Y₆PbSn (P4/mmm, tetragonal) was studied in r2SCAN, where its mean atomic volume equals 28.7 Å3/atom.